the reaction MoCl5* + SiCl3* → MoCl4* + SiCl4* on Si-terminated hexagonal MoSi2(10-11) by rev-vdW-DF2 (remark: the surface itself rearranges; further bonds break past the saddle) => Mo-Cl bond length in the transition state (breaking bond) 3.83 angstrom, Cl-Si bond length in the transition state (forming bond) 2.54 angstrom, imaginary frequency of the transition state (magnitude, rigid slab) 120 cm-1, q_Bader(ads) at the TS -2.30 e, ZPE difference between transition state and initial state -0.03 eV